Calculated properties

At the GFN1-xTB (tight binding) level, Sn7Si (I-42m) (remark: doubtful; without LO-TO splitting) shows a highest zone-center phonon of 435 cm-1.
At the MACE-MPA-0 (machine-learned potential) level, monoclinic SrCa₅Te₆ (No. 12) shows a formation energy of -1.69 eV/atom.
At the HSE06+BSE level, ZnHfO3 (R3c) shows a refractive index at 589 nm with excitons of 2.169.
According to DFT (r2SCAN), orthorhombic Au₆Sn₂BiSb₃ (No. 38) has a mean distance from Bi to its 6 nearest neighbours of 2.901 Å.